Calculated properties

According to r2SCAN+rVV10, trichloro(propyl)silane adsorbed on a-SiO₂ (4.1 OH/nm²) (1.45 nm² supercell) (remark: not checked against measurements; one patch of a glass that a learned potential made; the slab has a lower form) has a ΔE_ads for the molecularly adsorbed state (negative = stable) of -0.82 eV.